First-principles data

| Formula | Symmetry | Case | Theory | Remark | Magnetic moment [μB/atom] |
|---|---|---|---|---|---|
| FeLa2CaO6 | R-3 | in the SrLa2FeO6 lattice | GGA-PBEsol | - | 0.20 |
| TaTiO4 | Pmn2_1 | - | vdW-DF | - | 0.12 |
| Mn6Pt5Co | Pmmm | - | GGA-PBEsol | - | 2.20 |
| VBiSr2O6 | P4/mmm | - | GGA-PBEsol | not the ground state | 0.09 |
| Mo7Fe | Im-3m | - | GGA-PBE | - | 0.24 |
| NiFeO2 | P4/mmm | - | r²SCAN+rVV10 | - | 1.50 |
| ReSeTe | P3m1 | on the lattice of WSeTe | LDA | - | 0.00 |
| Fe3CoPt3 | Cm | - | GGA-PBEsol | - | 1.58 |
| MnHfSr2O6 | P4/mmm | under biaxial strain of +2.4% in the (001) plane, other dimensions fixed | GGA-PBEsol | not the ground state | 0.30 |
| VMnAgF6 | C2 | - | PBE+U | - | 0.33 |
| CrVCl6 | - | 2D sheet, uniaxial strain of -1% in the sheet plane, transverse to the shortest primitive vector | GGA-PBE | - | 0.62 |
| VNiCaO4 | Pmmn | - | r²SCAN | - | 0.43 |